First-principles data

According to ωB97X-D3(BJ), gaseous InF(OH)2⁺ (doublet, cation of: fluorodihydroxoindium) has a lowest Hirshfeld spin population on one hydroxo ligand of 0.00 and a highest Hirshfeld spin population on one hydroxo ligand of 0.98.